According to DFT-LDA, neutral interstitial Li in PbGe7 (space group Pmm2) (32-atom supercell, Pb-rich conditions) (remark: doubtful: it includes the strain energy of another functional's geometry) has an energy of formation of -0.22 eV.
At the PET-MAD-S 1.6+D3(BJ) (machine-learned potential) level, β-InSe shows an atomic volume of 29.4 Å³/atom.
According to GGA-PBE, Ba4Zn2BiSb3 (space group Cm) has an atomic volume of 37.3 Å³/atom.
According to GGA-PBE, a (100)-oriented La2NiS4 surface (space group I4/mmm) (film 7.0 angstroms in thickness) has a surface energy per unit area of 0.48 J m-2.
At the r2SCAN meta-GGA level, Sc-site Ti in B2 ScAg (space group Pm-3m) (substituted fraction x = 1/16) shows a substitution energy of 1.19 eV.
According to r2SCAN meta-GGA, the (100) surface of TiIrSi2 (space group Pmn21) (7.8 Å film) has a DOS within ~0.2 eV of E_F of 0.514 states/eV per atom.
At the GGA-PBE level, NaAgGeS3 (space group P21) (remark: doubtful: the cell and its end members may not have kept one structure) shows a mixing energy relative to Ag2GeS3 and Na2GeS3 in the Cmc21 structure of 0.357 meV/atom.
According to GGA-PBEsol, a (010)-oriented NbW2Mo surface (space group Cmm2) (film 9.0 angstroms in thickness) has a surface energy per unit area of 3.18 J m-2.